DFT results

Compound & Case & Theory & Result \\
\hline
bare Si(001)-(2×1) surface, biaxial strain +3.0% & reaction SiHCl3(g) → SiHCl2* + Cl* (dissociative adsorption; the two halves go to the two atoms of one dimer) at whichever two nearby dimer atoms give the lowest path (bare Si and bare Si), 2.51 nm² cell & r²SCAN+rVV10 & length of the new Si-Si bond in the product 2.33 Å; length of the new Cl-Si bond in the product 2.08 Å \\
clean Si-terminated Ge(001)-(2×1) & reaction SiH2Cl2(g) → SiH2Cl* + Cl* (dissociative adsorption; the two halves go to the two atoms of one dimer) at whichever two nearby dimer atoms give the lowest path (bare Si and bare Si), 2.56 nm² cell & r²SCAN+rVV10 & length of the new Si-Si bond in the product 2.33 Å; length of the new Cl-Si bond in the product 2.08 Å \\
H-terminated 4H-SiC(11-20) & reaction SiCl2(g) + H* → SiHCl2* (insertion in a surface bond) at a surface Si atom, 1.07 nm² cell & r²SCAN+rVV10 & length of the new Si-Si bond in the product 2.39 Å; length of the new Si-H bond in the product 1.48 Å \\